V_Al near the SiO2/Al0.25Ga0.75N interface on the polar faces of Al0.25Ga0.75N, interface 1 (SiO2 against metal-polar (0001) Al0.25Ga0.75N), 5.8 Å into Al0.25Ga0.75N, bonded to 4 N
functional: HSE06
remark: one site in one model; a metastable level; the defect moves or rebonds away from this site; not converged with the cell's size; a broken-symmetry spin state; this method missed its lab check; includes rebonding
optical (vertical) defect level for charge +2 → +1, referenced to the valence band edge of Al0.25Ga0.75N: 2.94 eV
relaxation energy after the vertical transition from charge +2 to +1: 1.50 eV
mass-weighted atomic displacement on charge capture or emission, ΔQ (+2/+1): 11.8 amu^½ Å